SnGeSi(112̄0) surface (P3m1), film thickness: 4.2 Å, termination: H / PBE / calculated smallest valence-to-conduction band gap at the same k-point 2.120 eV